Q: What does r²SCAN+rVV10 give for orthorhombic Ag2SO4(001) deposited on hexagonal MoSe2(0001)?
A: The work of separation W_sep is 0.444 J m⁻², the smallest cross-interface atomic separation is 3.06 Å and the interface dipole potential step ΔV is 0.619 eV.